Formula & Space group & Method & Remark & Result \\
\hline
Ca₃Ag₂Zn intermetallic & P4/mmm & r2SCAN meta-GGA & metallic, and in good metals electrons carry most of the heat & Wiedemann–Franz electronic thermal conductivity at 300 K 43 W/m-K; Pugh ratio (K/G) 2.35; longitudinal speed of sound 3.70 km/s; sound velocity vT (shear mode) 1.93 km/s; mean sound velocity vm 2.16 km/s; Debye temperature 220 K; κ_min 0.49 W/m-K \\
DyNi₄B (dysprosium nickel boride) & P6/mmm & r2SCAN meta-GGA & metallic, and in good metals electrons carry most of the heat & Wiedemann–Franz electronic thermal conductivity at 300 K 40 W/m-K; Pugh ratio (K/G) 2.09; longitudinal speed of sound 5.57 km/s; sound velocity vT (shear mode) 3.01 km/s; mean sound velocity vm 3.36 km/s; Debye temperature 436 K; κ_min 1.2 W/m-K \\
molybdenum mononitride & P6₃/mmc & r2SCAN meta-GGA & metallic, and in good metals electrons carry most of the heat & Wiedemann–Franz electronic thermal conductivity at 300 K 39 W/m-K; Pugh ratio (K/G) 1.65; longitudinal speed of sound 8.58 km/s; sound velocity vT (shear mode) 4.97 km/s; mean sound velocity vm 5.51 km/s; Debye temperature 762 K; κ_min 2.2 W/m-K \\
Cu5ZnP & P4/mmm & r2SCAN meta-GGA & metallic, and in good metals electrons carry most of the heat & Wiedemann–Franz electronic thermal conductivity at 300 K 72 W/m-K; Pugh ratio (K/G) 2.87; longitudinal speed of sound 5.10 km/s; sound velocity vT (shear mode) 2.49 km/s; mean sound velocity vm 2.79 km/s; Debye temperature 358 K; κ_min 1.0 W/m-K \\
Zr₅Sn₃N (zirconium tin nitride) & P6₃/mcm & r2SCAN meta-GGA & metallic, and in good metals electrons carry most of the heat & Wiedemann–Franz electronic thermal conductivity at 300 K 9.2 W/m-K; Pugh ratio (K/G) 1.69; longitudinal speed of sound 5.43 km/s; sound velocity vT (shear mode) 3.13 km/s; mean sound velocity vm 3.47 km/s; Debye temperature 382 K; κ_min 0.89 W/m-K \\
Rh₂Al₅ intermetallic & P6₃/mmc & r2SCAN meta-GGA & metallic, and in good metals electrons carry most of the heat & Wiedemann–Franz electronic thermal conductivity at 300 K 32 W/m-K; Pugh ratio (K/G) 1.67; longitudinal speed of sound 6.91 km/s; sound velocity vT (shear mode) 3.99 km/s; mean sound velocity vm 4.43 km/s; Debye temperature 534 K; κ_min 1.4 W/m-K \\
Y₂ZnSb (yttrium zinc antimonide) & Amm2 & r²SCAN+rVV10 & metallic, and in good metals electrons carry most of the heat & electronic part of the thermal conductivity (WF law, r2SCAN, 300 K) 17 W/m-K; Pugh ratio (K/G) 1.59; longitudinal speed of sound 4.73 km/s; sound velocity vT (shear mode) 2.76 km/s; mean sound velocity vm 3.06 km/s; Debye temperature 312 K; κ_min 0.67 W/m-K \\
CaRuZn intermetallic & Imma & r2SCAN meta-GGA & metallic, and in good metals electrons carry most of the heat & Wiedemann–Franz electronic thermal conductivity at 300 K 21 W/m-K; Pugh ratio (K/G) 2.21; longitudinal speed of sound 5.04 km/s; sound velocity vT (shear mode) 2.68 km/s; mean sound velocity vm 2.99 km/s; Debye temperature 340 K; κ_min 0.84 W/m-K \\
La₂Ru₃RhGe₄ (lanthanum ruthenium rhodium germanide) & P-4m2 & r2SCAN meta-GGA & metallic, and in good metals electrons carry most of the heat & Wiedemann–Franz electronic thermal conductivity at 300 K 29 W/m-K; Pugh ratio (K/G) 1.77; longitudinal speed of sound 5.02 km/s; sound velocity vT (shear mode) 2.85 km/s; mean sound velocity vm 3.17 km/s; Debye temperature 354 K; κ_min 0.84 W/m-K \\
Sc3AsS2 & P-3m1 & r2SCAN meta-GGA & metallic, and in good metals electrons carry most of the heat & Wiedemann–Franz electronic thermal conductivity at 300 K 25 W/m-K; Pugh ratio (K/G) 1.63; longitudinal speed of sound 6.66 km/s; sound velocity vT (shear mode) 3.87 km/s; mean sound velocity vm 4.29 km/s; Debye temperature 482 K; κ_min 1.1 W/m-K \\
Hf2RuZn & P4/mmm & r2SCAN meta-GGA & metallic, and in good metals electrons carry most of the heat & Wiedemann–Franz electronic thermal conductivity at 300 K 29 W/m-K; Pugh ratio (K/G) 1.96; longitudinal speed of sound 4.64 km/s; sound velocity vT (shear mode) 2.56 km/s; mean sound velocity vm 2.85 km/s; Debye temperature 328 K; κ_min 0.81 W/m-K \\
YCu4P2 & P42/mnm & r2SCAN meta-GGA & metallic, and in good metals electrons carry most of the heat & Wiedemann–Franz electronic thermal conductivity at 300 K 43 W/m-K; Pugh ratio (K/G) 2.16; longitudinal speed of sound 5.59 km/s; sound velocity vT (shear mode) 2.99 km/s; mean sound velocity vm 3.34 km/s; Debye temperature 413 K; κ_min 1.1 W/m-K \\
TaH & Cccm & r2SCAN meta-GGA & metallic, and in good metals electrons carry most of the heat & Wiedemann–Franz electronic thermal conductivity at 300 K 86 W/m-K; Pugh ratio (K/G) 2.81; longitudinal speed of sound 4.63 km/s; sound velocity vT (shear mode) 2.27 km/s; mean sound velocity vm 2.55 km/s; Debye temperature 350 K; κ_min 1.1 W/m-K \\
Pt₄B₃ (platinum boride) & C2/c & r2SCAN meta-GGA & metallic, and in good metals electrons carry most of the heat & Wiedemann–Franz electronic thermal conductivity at 300 K 24 W/m-K; Pugh ratio (K/G) 7.13; longitudinal speed of sound 4.25 km/s; sound velocity vT (shear mode) 1.46 km/s; mean sound velocity vm 1.66 km/s; Debye temperature 213 K; κ_min 0.74 W/m-K \\
CaPdN (calcium palladium nitride) & P4₂/mmc & r2SCAN meta-GGA & metallic, and in good metals electrons carry most of the heat & Wiedemann–Franz electronic thermal conductivity at 300 K 120 W/m-K; Pugh ratio (K/G) 2.26; longitudinal speed of sound 5.58 km/s; sound velocity vT (shear mode) 2.94 km/s; mean sound velocity vm 3.29 km/s; Debye temperature 384 K; κ_min 0.98 W/m-K \\
CaCu₂Ge₂ (calcium copper germanide) & I4/mmm & r2SCAN meta-GGA & metallic, and in good metals electrons carry most of the heat & Wiedemann–Franz electronic thermal conductivity at 300 K 74 W/m-K; Pugh ratio (K/G) 1.93; longitudinal speed of sound 4.97 km/s; sound velocity vT (shear mode) 2.75 km/s; mean sound velocity vm 3.07 km/s; Debye temperature 354 K; κ_min 0.87 W/m-K \\
Y₃Se₂S & Immm & r2SCAN meta-GGA & metallic, and in good metals electrons carry most of the heat & electronic thermal conductivity at 300 K from the Wiedemann–Franz law (PBEsol) 25 W/m-K; Pugh ratio (K/G) 2.11; longitudinal speed of sound 5.08 km/s; sound velocity vT (shear mode) 2.74 km/s; mean sound velocity vm 3.06 km/s; Debye temperature 320 K; κ_min 0.73 W/m-K \\
LaAg₅ intermetallic & P6/mmm & r2SCAN meta-GGA & metallic, and in good metals electrons carry most of the heat & electronic thermal conductivity at 300 K from the Wiedemann–Franz law (PBEsol) 34 W/m-K; Pugh ratio (K/G) 3.12; longitudinal speed of sound 3.68 km/s; sound velocity vT (shear mode) 1.74 km/s; mean sound velocity vm 1.96 km/s; Debye temperature 211 K; κ_min 0.52 W/m-K \\
Hf₂Zr₂O (hafnium zirconium oxide) & P4/mmm & r2SCAN meta-GGA & metallic, and in good metals electrons carry most of the heat & electronic thermal conductivity at 300 K from the Wiedemann–Franz law (PBEsol) 40 W/m-K; Pugh ratio (K/G) 1.77; longitudinal speed of sound 4.92 km/s; sound velocity vT (shear mode) 2.79 km/s; mean sound velocity vm 3.10 km/s; Debye temperature 349 K; κ_min 0.84 W/m-K \\
ScNiCu intermetallic & Cmcm & r2SCAN meta-GGA & metallic, and in good metals electrons carry most of the heat & Wiedemann–Franz electronic thermal conductivity at 300 K 36 W/m-K; Pugh ratio (K/G) 2.81; longitudinal speed of sound 5.40 km/s; sound velocity vT (shear mode) 2.65 km/s; mean sound velocity vm 2.98 km/s; Debye temperature 364 K; κ_min 1.0 W/m-K \\
TiCu2P & I41/amd & r2SCAN meta-GGA & metallic, and in good metals electrons carry most of the heat & Wiedemann–Franz electronic thermal conductivity at 300 K 19 W/m-K; Pugh ratio (K/G) 2.24; longitudinal speed of sound 6.30 km/s; sound velocity vT (shear mode) 3.34 km/s; mean sound velocity vm 3.73 km/s; Debye temperature 476 K; κ_min 1.3 W/m-K \\
Y₄Rh₉Ge₅ (yttrium rhodium germanide) & R-3m & r2SCAN meta-GGA & metallic, and in good metals electrons carry most of the heat & Wiedemann–Franz electronic thermal conductivity at 300 K 15 W/m-K; Pugh ratio (K/G) 2.09; longitudinal speed of sound 5.52 km/s; sound velocity vT (shear mode) 2.98 km/s; mean sound velocity vm 3.33 km/s; Debye temperature 385 K; κ_min 0.97 W/m-K \\
CaY2Te3 & P-3m1 & r²SCAN+rVV10 & metallic, and in good metals electrons carry most of the heat & electronic thermal conductivity at 300 K from the Wiedemann–Franz law (PBEsol) 13 W/m-K; Pugh ratio (K/G) 2.29; longitudinal speed of sound 4.02 km/s; sound velocity vT (shear mode) 2.11 km/s; mean sound velocity vm 2.36 km/s; Debye temperature 227 K; κ_min 0.48 W/m-K \\
Zr4PtCu & I422 & r2SCAN meta-GGA & metallic, and in good metals electrons carry most of the heat & Wiedemann–Franz electronic thermal conductivity at 300 K 9.2 W/m-K; Pugh ratio (K/G) 5.10; longitudinal speed of sound 4.34 km/s; sound velocity vT (shear mode) 1.71 km/s; mean sound velocity vm 1.94 km/s; Debye temperature 214 K; κ_min 0.59 W/m-K \\